DFT results

According to RPBE//rev-vdW-DF2, dissociation of adsorbed HF into F* and H* on Mo(110) at a F precoverage of 10.7 nm⁻² (lateral cell area: 1.12 nm²) (remark: an adsorbed state may be short-lived; the layer has a lower arrangement that the search missed; the layer rearranges into a higher form than its reference, and a lower one may exist) has an energy barrier for the surface reaction from the adsorbed initial state of 0.49 eV.